WRe2Co (Cmcm) by r2SCAN => density 18.33 g/cm³, energy above competing phases 135 meV/atom, cohesive energy 6.82 eV/atom, states at Fermi level 1.01 per eV per atom
Pd12Cs7S16 (Pmm2, orthorhombic) by r2SCAN => calculated band gap 0.00 eV
MoFe7P8Se8 (P1, triclinic) by r2SCAN => volume 15.1 Å³ per atom
BiAg5F8 (112) surface (I-4m2, tetragonal) by r2SCAN => surface energy 0.44 J/m²
Ru2VY (110) surface (Fm-3m, cubic) by r2SCAN => surface energy 1.58 J/m²
AlNi5Co4 (Cmmm, orthorhombic) by r2SCAN => volume 10.8 Å³ per atom
WNb2B2 (P4/mbm, tetragonal) by PBEsol => magnetic moment 0.00 μB per atom
NaSbSe2 (P21/c) by r2SCAN+rVV10 => formation energy -0.76 eV per atom
NiCa (P63/mmc, hexagonal) by r2SCAN+rVV10 => volume 24.3 Å³ per atom
cristobalite-type boron arsenate (I-4, tetragonal) by r2SCAN+rVV10 => density-of-states mass of the electrons 0.63 mₑ, density-of-states mass of the holes 8.68 mₑ, electrons' least distance to the next band, among the states near their edge 2.93 eV, electron mass in the lightest direction 0.60 mₑ, electron mass in the heaviest direction 0.68 mₑ, distance from the electrons' edge to the other spin's 0.00 eV
Nb7C6Sb2 (P-3m1, trigonal) by r2SCAN => formation energy -0.55 eV per atom
AlMnN2 (I-42d, tetragonal) by HSE06 => calculated least direct gap 0.81 eV
Ta3Na2N4 (P-3m1, trigonal) by r2SCAN+rVV10 => calculated band gap 0.00 eV
Sn2CsBr5 (103) surface (I4/mcm, tetragonal) by r2SCAN+rVV10 => surface energy 0.21 J/m²
Re3Mo4Ta3Li4N16 (413) surface (Amm2, orthorhombic) by r2SCAN (remark: may be polar) => surface energy 2.33 J/m²
ZnMnRbAs2 (I-4m2, tetragonal) by r2SCAN => magnetic moment 0.80 μB per atom
NiPdAu5CdIn (P1) by r2SCAN => shear modulus 26 GPa, Young's modulus 73 GPa
copper vanadium telluride (Cu3VTe4) (P3m1, trigonal) by r2SCAN+rVV10 => shear modulus 11 GPa, Young's modulus 31 GPa
La3NdSi4O5N6 (P213) by PBEsol => density 5.21 g/cm³, energy above competing phases 39 meV/atom
Al2Ba7Se9 (P312, trigonal) by r2SCANh => magnetic moment 0.00 μB per atom
MnNi7O8 (Fm-3m, cubic), interstitial H by r2SCAN+U => binding energy of one added H atom -2.15 eV, volume that one added H atom takes up 4.9 Å³, change of the cell's net moment with one H atom added 1 μB
HfNa8O6 (0001) surface (R-3, rhombohedral) by r2SCAN => adsorption energy of whole CH4 in r2SCAN -0.09 eV
Ti6N5 (C2/m) by PBEsol => shear modulus 163 GPa, Young's modulus 402 GPa
Mg2ZrSn2Se8 (P212121) by r2SCAN => bulk modulus 44 GPa